| Compound | Case | Method | Remark | Result |
|---|---|---|---|---|
| amorphous In-Ga mixed oxide with a molar In-to-Ga ratio of 3:1 | In atom (bonded to 5 O at 2.03 to 2.25 Å), defect-free quenched configuration #3 | LAK on r²SCAN geometries | such values missed their lab check, which had only other elements; a learned potential made the glass | quadrupole coupling C_Q of ¹¹⁵In 377 MHz |
| a-InGaZnO4 | In atom (bonded to 5 O; 3.21 Å from the defect) at interstitial H (charge +1; as a hydroxyl; nearest metals In at 2.4 Å, In at 2.7 Å, Zn at 2.8 Å, Ga at 2.8 Å and In at 2.9 Å) | DFT (r2SCAN) | such values missed their lab check, which had only other elements; a learned potential made the glass | quadrupole coupling C_Q of ¹¹⁵In -210 MHz; field-gradient asymmetry η 0.80 |